Simulation summary

Within AM05, Ta3V3CrGa intermetallic in R3 (remark: doubtful: it includes the strain energy of another functional's geometry) is found to have an enthalpy of mixing ΔH_mix from the Pm-3 end members V6CrGa and Ta6CrGa of 25.60 meV/atom.